Simulation summary

compound & space group & system & functional & E_form [eV/atom] \\
\hline
Si₆TaTi₂ & C222 & - & r²SCAN & -0.51 \\
AlAu₄Cu₅ & P-1 & - & r²SCAN & -0.12 \\
Ag₈Cu₈Se₃₂Sn₈Zn₇Zr & I-4 & - & r2SCAN+rVV10 & -0.43 \\
HfMoTc & Cmcm & - & r²SCAN & -0.36 \\
NbIn31Sn16S16 & P2 & - & r2SCAN+rVV10 & -0.26 \\
Au₂CaGa₂Zr & P-6m2 & - & r²SCAN & -0.75 \\
Bi₃InO₆ & P-1 & non-spin-polarized & r2SCANh & -1.34 \\
Ge3Te2Se & P-3m1 & - & r2SCAN+rVV10 & -0.06 \\
CuGe₁₂P₃Si₁₆ & P1 & - & r²SCAN & 0.02 \\
N₃Sc₂Ti & I4/mmm & - & r²SCAN & -2.08 \\
La₃NSi & Pnma & - & r²SCAN & -0.96 \\
Ti3V2Si3 & P63/mcm & - & GGA-PBEsol & -0.81 \\